According to EV93, an atomically thin sheet of monoclinic tin selenide (SnSe) [P2$_{1}$/m, #11] (2 layers) (remark: doubtful: the cells may differ in a second way, such as a distortion that only some of them made, so their differences needn't come from the stated change) has a hole eff. mass (directional harmonic avg.) of 0.264 m_e.
At the r²SCAN+rVV10 level, a neutral silicon antisite on the manganese site (next to 8 Mn and 4 Si) in tetragonal Mn$_{6}$GeSi [P4/mmm, #123] (32-atom cell, from the pure elements) shows an E$_{form}$ of -0.9 eV.
At the N12 level, orthorhombic Zr$_{3}$SnN [Cmcm, #63] shows an electronic DOS in a window of about ±0.4 eV centered on the Fermi energy of 0.504 states/eV per atom.
At the HSE06 level, trigonal In$_{4}$N$_{2}$PAs [P3m1, #156] shows an electronic DOS in a window of about ±0.4 eV centered on the Fermi energy of 0.068 states/eV per atom.
At the HISS level, the (11$\bar{2}$0) face of rhombohedral CoNiCu$_{2}$ [R$\bar{3}$m, #166] (3.7 Å film) shows a computed VBM–CBM gap of 0.0 eV.
At the PBEsol level, manganese-site cadmium in orthorhombic MnAl$_{6}$ (1 in 6) shows an electronic DOS in a window of about ±0.4 eV centered on the Fermi energy of 0.357 states/eV per atom.
When Sn (hexagonal) is measured, the work function is 4.38 eV (photoelectric effect). At the MS0 level, the (0001) face of hcp tin [P6$_{3}$/mmc, #194] (10.7 Å film) shows a workfunction of 4.2 eV.
According to PBEsol, orthorhombic SrCaMgP$_{2}$ [Cmc2$_{1}$, #36] has a B$_{0}$ of 48 GPa.
At the LC-ωPBE level, triclinic SnPbCd$_{2}$Br$_{4}$I$_{4}$ [P$\bar{1}$, #2] shows a computed VBM–CBM gap of 7.4 eV.
At the HSE06 level, orthorhombic Mg$_{2}$NiSO$_{3}$ [Amm2, #38] (remark: doubtful: it includes the strain energy of another functional's geometry) shows an E$_{f}$ of -1.7 eV/atom.
At the LDA level, the (0001) face of rhombohedral Fe$_{2}$Co$_{3}$ [R$\bar{3}$m, #166] (8.1 Å film) shows a computed VBM–CBM gap of 0.0 eV.
According to r²SCAN+rVV10, tin-site bismuth in monoclinic VSnPt$_{2}$Se$_{8}$ [P2/m, #10] (1 in 4) has a length of lattice vector a of 6.549 Å, a lattice parameter b of 3.719 Å, a lattice constant c of 10.89 Å, an average bond length at the dopant site (6 nearest neighbors) of 2.843 Å and a relative change in mean atomic volume of 0.980 %.
At the HSE06 level, the (100) surface of Sr2TeH2 [I4/mmm] (6.2 Å film) (remark: doubtful: the run may have ended in a false, metastable or unconverged electronic or spin state) shows a CBM depth below vacuum of 3.2 eV.
At the OFR2 level, cubic V$_{6}$MoSi [Pm$\bar{3}$, #200] shows a V/N of 13 Å³/atom.
According to SevenNet-l3i5 (machine-learned potential), tetragonal Y$_{4}$Ag [I4/mmm, #139] (remark: without LO-TO splitting) has a highest-frequency Γ mode without LO–TO splitting of 126 cm-1.
In experiments on undoped MgGeP2 (sphalerite, F-43m), the band gap is 2.0 eV. According to HSE06, Y substituting for Mg in MgGeP2 [I-42d] (1 in 8) has a computed largest eigenvalue gap in the neighborhood of the Fermi level of 1.913 eV and a computed E$_{gap}$ (HOMO-LUMO) of 0.000 eV.
At the r²SCAN level, tetragonal FeNi$_{2}$W [P4/mmm, #123] (remark: doubtful: the cell and its end members may not have kept one structure) shows an alloy formation enthalpy from the Pm$\bar{3}$m parent compounds Fe$_{3}$W and Ni$_{3}$W of -58.78 meV per atom.
According to PBEsol, the (100) face of tetragonal NbZnGa [P4/nmm, #129] (7.3 Å film) has a γ$_{surf}$ of 2.1 J m⁻².
At the HSE06 level, the (100) surface of BaAg2SiSe2Te2 [C2] (11.0 Å film) shows a γ$_{surf}$ of 0.2 J m⁻².
At the r²SCAN level, cubic TaIrGe [P$\bar{4}$3m, #215] (remark: doubtful: the average over energy may be far from the value at the Fermi level itself, and can even change the other way) shows an electronic DOS in a window of about ±0.4 eV centered on the Fermi energy of 0.383 states/eV per atom.
At the HISS level, the (10$\bar{1}$0) face of rhombohedral LaIr$_{2}$PdAl$_{4}$ [R$\bar{3}$m, #166] (4.9 Å film) shows a computed VBM–CBM gap of 0.0 eV.
At the MS1 level, HoAsO4 [I41/amd] shows a largest atomic spin magnetic moment of 3.892 Bohr magnetons.
At the PBEsol level, the (010) face of monoclinic LaAuS$_{2}$ [C2/m, #12] (4.6 Å film) shows a γ$_{surf}$ of 0.5 J m⁻².
At the r²SCAN+SOC level, thallium-site tin in orthorhombic KTlSe$_{3}$ [Cmc2$_{1}$, #36] (1 in 8) shows a computed largest eigenvalue gap in the neighborhood of the Fermi level of 0.321 eV and a computed E$_{gap}$ (HOMO-LUMO) of 0.000 eV.